First-principles data

With PBEsol ΔSCF on r2SCAN+rVV10 geometries, we obtain for a surface Ga atom (bonded to 3 N, and to F of the adsorbate; 0.1 Å below the adsorbate-free surface's top heavy atom; Ga-N 1.83 to 1.93 Å, Ga-adsorbate F 2.04 Å) beside intact adsorbed SiF4 on pristine GaN (10-10) facet (1.01 nm⁻² coverage) (remark: its lab check passed, but had no case like this; partly dissociated, with a bond stretched by over 18%; its calibration, in a metal, may not carry over) a Ga 2p3/2 binding energy (referenced to the vacuum level of the adsorbate-free surface, calibrated to one measured line) of 1122.04 eV.

Calculations on a surface Ga atom (bonded to 3 As, and to O of the adsorbate; 0.4 Å below the adsorbate-free surface's top heavy atom) beside reacted H2O2 (split into OH (on As) and OH (on Ga)) on pristine In0.5Ga0.5As (110) facet (0.69 nm⁻² coverage) with PBEsol ΔSCF on r2SCAN+rVV10 geometries (remark: its lab check passed, but had no case like this; the alloy is an ordered stand-in; its calibration, in a metal, may not carry over; other products may be lower) yield a Ga 2p3/2 binding energy (referenced to the vacuum level of the adsorbate-free surface, calibrated to one measured line) of 1121.20 eV.

With PBEsol ΔSCF on r2SCAN+rVV10 geometries, we obtain for a surface Ga atom (bonded to 4 O; 0.3 Å below the adsorbate-free surface's top heavy atom) beside intact adsorbed hexafluoroacetylacetone (enol) on clean β-Ga2O3(010) surface (0.73 nm⁻² coverage) (remark: its lab check passed, but had no case like this; the surface is metastable, as it has a lower form; its calibration, in a metal, may not carry over; at best metastable, as a reacted form is lower; a bond of the surface opens) a Ga 2p3/2 binding energy (referenced to the vacuum level of the adsorbate-free surface, calibrated to one measured line) of 1123.34 eV.